Calculated properties

We ran HSE06 on r2SCAN geometries on an H atom (of a hydroxyl; nearest O at 0.966 and 2.33 Å; its O has Zn at 2.02 Å (which has 4 O), Zn at 2.16 Å (5 O), In at 2.31 Å (3 O)) at interstitial H (charge -1; as a hydroxyl; nearest metals Zn at 2.6 Å, Zn at 2.6 Å, In at 2.7 Å, Ga at 2.8 Å and Ga at 3.1 Å) in amorphous InGaZnO4 of low density (4.75 g/cm³) (remark: such values missed their lab check, which had only other elements; a learned potential made the glass; metals trap two of the electrons, and in HSE06 such forms are almost never as stable as charge +1) and found that its quadrupole coupling C_Q of ²H is 0.304 MHz and its field-gradient asymmetry η is 0.04.